crystal; symmetry; method; result
orthorhombic ordered Sc0.75In0.25N; Pmmn; WC; calculated band gap 0.55 eV
rhombohedral AgTaCl6; R-3; rev-vdW-DF2; lowest optical phonon frequency at Γ (imaginary shown as negative) 43.99 1/cm